First-principles data

[rev-vdW-DF2] Nb₂AlC MAX phase: volume = 14.5 Å³/atom